First-principles data

Hf(CH3O)(MeCp)2(CH3) adsorbed on Hf/N-terminated HfN(100)
functional: rev-vdW-DF2
length of the Hf–H bond in the adsorbed state: 2.31 Å
longest intra-adsorbate C-C bond length: 1.50 Å
length of the Hf–O bond in the adsorbed state: 2.18 Å
length of the C–O bond in the adsorbed state: 1.42 Å